Simulation summary

With HSE12s, we obtain for the Sc2Ir6B (1 1 1) surface [#225] (d_slab = 13.8 Å) a calculated VBM–CBM gap of 0.0 eV.
Calculations on Ca2MnBr6 [C2/m] with HSE12s yield a calculated VBM–CBM gap of 5.1 eV.